Task: estimate the PBEsol result for YNi2B2C (100) (I4/mmm, No. 139) (5.3 Å slab).
Answer: vacuum work function 4.1 eV

Task: estimate the PET-OMat-S (machine-learned potential) result for Hf substituting for Sc in Mg7Sc (Fm-3m) (1 in 8).
Answer: ΔE_sub 0.7 eV

Task: estimate the r²SCAN+rVV10 result for ScZn2 (10-10) (P63/mmc, No. 194) (4.5 Å slab).
Answer: N(E) within ~0.2 eV of E_F 0.856 states/eV per atom

Task: estimate the LDA result for the (001) surface of alpha-Sr2CrO4 (I4/mmm) (12.6 Å film).
Answer: magnetization M 0.3 Bohr magnetons per atom

Q: What does LDA give for IrIn2O6 (001) (P42/mnm, No. 136) (14.7 Å slab) (remark: doubtful)?
A: The vacuum work function is 5.0 eV.

Task: estimate the HSE06 result for RuNiCuAl2 (100) (I4mm, No. 107) (8.9 Å slab).
Answer: vacuum work function 4.0 eV

Task: estimate the r2SCAN result for the point defect Vac_Te[0] (3-fold site) in Cr4AlTe8 (F-43m, No. 216) (supercell of 26 atoms).
Answer: average outward breathing displacement of the defect's nearest neighbours 0.121 Å and maximum host-atom displacement Δr_max 0.130 Å

Task: estimate the mBEEF result for Hf6In2N (P-3m1).
Answer: enthalpy of formation -0.6 eV atom⁻¹

Task: estimate the MACE-MPA-0 (machine-learned potential) result for PdAuIn2 (110) (Fm-3m, No. 225) (4.7 Å slab).
Answer: surface formation energy 0.5 J m-2

Task: estimate the r²SCAN-L result for BaLaPd2P2 (P-3m1, No. 164).
Answer: N(E) within ~0.2 eV of E_F 0.259 states/eV per atom

Q: What does r²SCAN+SOC give for Au2AgZn4 (R-3m, No. 166)?
A: The N(E) within ~0.2 eV of E_F is 0.259 states/eV per atom.

Task: estimate the TM result for YC2 (C2/m, No. 12).
Answer: N(E) within ~0.4 eV of E_F 0.135 states/eV per atom

Q: What does PBEsol give for the (11-20) surface of CoPd3 (R-3m) (8.1 Å film)?
A: The N(E) within ~0.2 eV of E_F is 1.244 states/eV per atom, the spin polarisation in the vicinity of the Fermi level is -46.58 % and the largest local spin magnetic moment μ_spin is 2.104 μ_B.

Task: estimate the rev-vdW-DF2 result for Sc2Co3Ga (P63/mmc, No. 194).
Answer: N(E) within ~0.4 eV of E_F 1.228 states/eV per atom

Q: What does SOGGA give for the (101) surface of TaWSi4 (P4/mmm) (12.0 Å film)?
A: The surface formation energy is 2.6 J m-2.

Q: What does PBEsol give for the point defect S_Se (site 4 of 4) in Cd3Zn5Se4Te4 (R3m, No. 160) (1 of 12 replaced) (remark: doubtful: it relaxed to a cell whose proportions differ from the given one's by over 8%)?
A: The ΔE_sub is -0.1 eV.

Task: estimate the rev-vdW-DF2 result for L12 AgCu3 (Pm-3m, No. 221) (remark: doubtful: it includes the strain energy of another functional's geometry).
Answer: enthalpy of formation 0.1 eV atom⁻¹

Task: estimate the HISS result for Co5Pd3 (11-20) (P3m1, No. 156) (5.2 Å slab).
Answer: computed energy band gap 0.0 eV

Q: What does HSE06 give for the point defect Vac_Cr[0] in Ta2CrC3 (P-3m1, No. 164) (vs. pure elements, 48 atoms/cell) (remark: doubtful: it includes the strain energy of another functional's geometry)?
A: The ΔE_f is 4.6 eV.

Task: estimate the LDA result for 1T-PdSe2 (11-20) (7.5 Å slab) (remark: doubtful: it includes the strain energy of another functional's geometry).
Answer: surface formation energy 1.0 J m-2

Task: estimate the SG4 result for Sr2Au3Al6 (P-62m, No. 189) (remark: doubtful: it includes the strain energy of another functional's geometry).
Answer: enthalpy of formation -0.5 eV atom⁻¹

Task: estimate the LDA result for neutral vanadium on the Ru site in V2MoRu (P4/mmm, No. 123) (vs. pure elements, 32 atoms/cell) (remark: doubtful: it includes the strain energy of another functional's geometry).
Answer: ΔE_f 0.2 eV

Q: What does SevenNet-0 (machine-learned potential) give for LaYMg6 (P4/mmm)?
A: The V/N is 26 Å3/atom.

Task: estimate the r2SCAN result for the point defect Vac_Mo[0] in NbMoO4 (I-4m2, No. 119) (supercell of 30 atoms).
Answer: N(E) within ~0.4 eV of E_F 0.428 states/eV per atom

Q: What does HSE06 give for the point defect Vac_O[0] (site 2 of 3) in ScMoO4F (C2/m, No. 12) (supercell of 28 atoms)?
A: The maximum host-atom displacement Δr_max is 0.471 Å.

Q: What does HISS give for the point defect Hg_Ag in RaAgSF (P4/nmm, No. 129) (1 of 8 replaced)?
A: The computed largest energy gap near the Fermi level is 1.174 eV, the computed energy of the lowest unoccupied state relative to the highest occupied state is 0.568 eV, the total spin magnetic moment of the cell is 1 μ_B and the largest local spin magnetic moment μ_spin is 0.254 μ_B.

Q: What does vdW-DF3-opt1 give for Pd6AuZn2 (010) (Fmmm, No. 69) (10.9 Å slab) (remark: doubtful: it includes the strain energy of another functional's geometry)?
A: The surface formation energy is 1.9 J m-2.

Task: estimate the PBEsol result for In substituting for Al (10-fold site) in Hf2TiRh2NiAl3 (Amm2) (1 in 9).
Answer: N(E) within ~0.4 eV of E_F 0.520 states/eV per atom

Q: What does PET-OMat-S (machine-learned potential) give for CoAuSn6 (R-3)?
A: The modulus of rigidity (Hill average) is 15.77 GPa, the E_VRH is 43.28 GPa, the elastic tensor component C11 is 86.13 GPa, the elastic tensor component C12 is 57.07 GPa, the elastic tensor component C13 is 47.22 GPa and the elastic tensor component C33 is 55.59 GPa.

Task: estimate the r²SCAN+SOC result for Ta4W5 (P-3m1, No. 164) (remark: doubtful: it includes the strain energy of another functional's geometry).
Answer: enthalpy of formation -0.1 eV atom⁻¹

Q: What does PET-OMat-S (machine-learned potential) give for Zr2GaC (R3m)?
A: The elastic tensor component C44 is 61.86 GPa, the Hill-averaged Poisson ratio is 0.244, the longitudinal sound velocity v_l (polycrystalline) is 5.690 km s⁻¹, the polycrystalline transverse sound velocity is 3.309 km s⁻¹ and the Θ_D (elastic) is 423.7 K.

Task: estimate the r2SCAN result for the point defect Au_Hf[0] in HfAuZn4 (P6/mmm, No. 191) (supercell of 36 atoms).
Answer: N(E) within ~0.4 eV of E_F 0.325 states/eV per atom